compound, symmetry, method, magnitude of C_Q(Au) [MHz], highest Au NQR frequency [MHz]
trigonal CuAuNb₂S₄, "P3̄m1, #164", r²SCAN, 538, 269